| Crystal | Space group | System | Theory | Surface energy [J/m²] |
|---|---|---|---|---|
| MnSn | P6/mmm | (30-31) surface | r2SCAN meta-GGA | 1.0 |